DFT results

WC gives Au3Zr in Pmmn a D(E) averaged from about 0.2 eV below to about 0.2 eV above EF of 0.504 states/eV per atom. PBEsol gives FeLi2Br5 in Cm (remark: doubtful: the gap is so narrow that the bands may be inverted) a CBM effective mass of 6.85 m₀. PBEsol gives HfFe4Zr in F-43m (+2% uniaxial strain along [001], other dimensions held) a magnetization M of 1.0 Bohr magnetons per atom. r²SCAN+rVV10+SOC gives AlCuNi in Imma (at p = 4.5 GPa) a D(E) averaged from about 0.2 eV below to about 0.2 eV above EF of 0.470 states/eV per atom.